formula	space group	system	theory	calculated band gap [eV]	expt.
monoclinic ordered Cd0.8Zn0.2Te (010)	Cm, No. 8	4.5 Å film	hybrid DFT (HSE06)	2.8	Cd0.8Zn0.2Te (alloy, F-43m): optical gap = 1.57 eV (300 K, transmission cut-on energy, optical transmission)
tetragonal ordered CaSe0.8Te0.2 (001)	I4/m, No. 87	11.9 Å film	hybrid DFT (HSE06)	3.0	-
monoclinic PdAu2Sn2 (001)	C2/c, No. 15	13.1 Å film	DFT (PBEsol)	0.0	-
orthorhombic La2YRhPd2Sn3 (010)	Amm2, No. 38	19.6 Å film	BEEF-vdW	0.0	-
monoclinic Fe2Pd8Au (001)	C2/m, No. 12	11.8 Å film	HSE12	0.0	-
rhombohedral ordered Zr0.5Ti0.5PtSi (11-20)	R3m, No. 160	6.3 Å film	DFT (r2SCAN)	0.0	-
cubic HfTiMoCo (110)	F-43m, No. 216	8.8 Å film	HSEsol	0.0	-
CdZn2Te3	Cmc21	(100) surface, 13.1 Å film	GAM	1.7	-
tetragonal TaCo4Ga3 (100)	I4/mmm, No. 139	4.1 Å film	HISS	0.0	-
Y2RuCo	Fm-3m	(110) surface, 14.1 Å film	hybrid DFT (HSE06)	0.0	-
trigonal Sr2NiCu3Si2 (11-20)	P3m1, No. 156	6.1 Å film	hybrid DFT (HSE06)	0.0	-
trigonal Au7In6Sb2	P-3m1, No. 164	-	hybrid DFT (HSE06)	0.0	-